Simulation summary

compound; case; functional; remark; result
aqueous cleavage of the B-O bond of B(OH)2-OPO(OH)2 (a cluster model of borophosphosilicate glass) by H3PO4; with 3 extra explicit water molecules and 1 M etchant, via an associative route; LC-ωPBE-D3(BJ)/SMD//B3LYP-D4; this method missed its lab check; "relative Gibbs energy of the pre-reactive complex (25 °C, separated reactants as zero) -0.7 kJ mol⁻¹; relative Gibbs free energy of TS1 (B-O bond forming and 2 H transfers, 25 °C, separated reactants set to zero) 15.8 kJ mol⁻¹; ΔG(INT1, adduct) at 25 °C relative to separated reactants -15.8 kJ mol⁻¹; TS2 free energy referenced to the free reactants (H-transfer step, T = 25 °C) -15.6 kJ mol⁻¹; Gibbs free energy of the second intermediate (adduct) relative to the separated reactants at 25 °C -14.2 kJ mol⁻¹; G(TS3, B-O breaking + H transfer) − G(separated reactants) at 25 °C 10.2 kJ mol⁻¹"
V_Al near the interfaces of SiO2 on polar-terminated Al0.25Ga0.75N; interface 1, metal-polar (0001) surface of Al0.25Ga0.75N adjoining SiO2: site 3.1 Å within Al0.25Ga0.75N, bonded to 4 N; HSE06; "one site in one model; the defect moves or rebonds away from this site; a broken-symmetry spin state; this method missed its lab check"; effective correlation energy U (negative for negative-U behavior), charge state +1 0.19 eV
gadolinium-doped tetragonal Hf0.75Zr0.25O2 (space group P42/nmc) with Gd on 12.5% of its cation sites and compensating vacancies on 3.12% of its O sites; relaxed lattice parameters and positions (zero stress), one Hf21Zr7Gd4O62 SQS, no configurational averaging; PBEsol; "not checked against measurements; the cell is held, and may deform if free; nearer to cubic than to tetragonal"; ε∞ (mean) 5.16
amorphous In-Ga-Zn oxide (In:Ga:Zn = 3:2:1); "O atom (bonded to 2 In and 1 Ga; 3.98 Å from the defect) at interstitial H (charge -1; as a hydroxyl; nearest metals Ga at 2.4 Å, In at 2.5 Å, In at 2.8 Å, In at 3.0 Å and In at 3.6 Å)"; r2SCAN; "not checked against measurements; a learned potential made the glass; it may ionize in a larger cell; metals trap two of the electrons, and in HSE06 such forms are almost never as stable as charge +1; without the cell's charged background, about 0.2 eV higher per unit of positive charge; with the core hole its sign may differ"; "initial-state O 1s core-level binding energy shift relative to the O average in the defect-free film -0.31 eV; initial-state O 1s core-level binding energy shift relative to the same atom in the defect-free structure 0.08 eV"
clean Al0.25Ga0.75N(0001) with N adatoms; reaction 2 N (adatoms) → N2(g) (desorption of a group V dimer) at two adatoms in neighbouring hollows (bare N and bare N), not counting the cost of moving one adatom there from the 2×2 pattern, 1.04 nm² cell; HSE06-D3(BJ)//r2SCAN+rVV10; "not checked against measurements; a higher saddle may lie on the way; a spin crossing wasn't calculated; its electronic state is in doubt; one random arrangement of the alloy"; activation barrier 2.75 eV
one Y atom on free-standing monolayer 1H-MoS2 with Nb in place of one Mo; -; HSE06+rVV10 on r2SCAN+rVV10 geometries; the same calculation in r2SCAN+rVV10 missed its lab check; "binding energy at the most stable site, relative to the free atom (positive = bound) 4.38 eV; energy of the transition state for crossing the sheet, with the free atom as zero 0.70 eV; energy of the lowest-energy site referenced to the adatom on the pristine sheet -1.79 eV; energy relative to an adatom on the pristine sheet at the transition state for passing through 3.29 eV"
metal–ligand bond scission on Rh(211) (Rh(cyclo[C(CHCH3)CHCHCHCH])(cod)* → Rh(cod)* + cyclo[C(CHCH3)CHCHCHCH]*); cod: 1,5-cyclooctadiene; harmonic transition-state theory on optB88-vdW//rev-vdW-DF2; the same calculation in rev-vdW-DF2 missed its lab check on barriers; log10 of the reverse rate constant in s⁻¹ at 300 °C, per site at unit coverages 0.8
SiO2 on 4H-SiC(11-20); "Si atom (bonded to 4 C at 1.87 to 1.93 Å; 3.0 Å from the defect's centre; 3.8 Å into the 4H-SiC from the interface) at a Si vacancy (charge +1; spin moment 1 μB; 2.2 Å into the 4H-SiC from the interface) in a stack"; r2SCAN ΔSCF on HSE06 geometries; "atoms' shifts narrowly missed their lab check; one small model of the interface; the mean of any spin-split line; includes a wider rearrangement of the stack; atoms move off their sites; the frozen core made Si's shifts 12% too large in test molecules"; Si 2p binding energy shift with respect to the same atom without the defect 0.49 eV